| crystal | symmetry | case | theory | computed min. direct gap [eV] |
|---|---|---|---|---|
| trigonal SrCa2Te3 | P-3m1 | (11-20) surface plane, 13.6 Å film | DFT-PBEsol | 1.459 |